Computed values

PBEsol run on Ti2V2Si3Ge (Pmm2) finished: density of states within about 0.2 eV of the Fermi level = 0.647 states/eV per atom
rev-vdW-DF2 run on Ge₂VSbTe₅ (P3m1), -0.75% biaxial strain in the (0001) plane finished: density of states within about 0.2 eV of the Fermi level = 0.449 states/eV per atom, spin polarisation near the Fermi level = 91.10 %, largest spin moment on one atom = 2.098 μB, energy relative to the unstrained cell = 0.877 meV/atom, mean in-plane stress, positive in tension = -0.629 GPa